Simulation summary

1. KPtIO6 [#149]: r²SCAN net magnetic moment μ 0.00 μ_B/atom
2. AgHgAsS3 [Cc]: r²SCAN+rVV10 net magnetic moment μ 0.00 μ_B/atom